DFT-r2SCAN run on Ti₁₉N₂₀ (No. 47) finished: formation energy = -1.87 eV/atom
DFT-r2SCAN run on Bi₁₄WO₂₄(110) (No. 1) finished: surface energy = 0.25 J/m2
DFT-r2SCAN run on CsFe₆Co₁₄As₆ (No. 164) finished: volume = 14.0 Å³/atom
DFT-r2SCAN run on Mn₃Nb₇O₁₄ (No. 63) finished: formation energy = -2.46 eV/atom
DFT-r2SCAN run on Na2Pt3P (P4332) finished: formation energy = -0.63 eV/atom
DFT (LDA) run on Hf₃TiPoTe(001) (No. 99) finished: surface energy = 0.17 J/m2
DFT-r2SCAN run on TiNb2Al3 (P4/mmm) finished: volume = 16.5 Å³/atom
DFT-r2SCAN run on BaMg₃Al₂Si₂O₁₀F₂ (No. 2) finished: bulk modulus = 98 GPa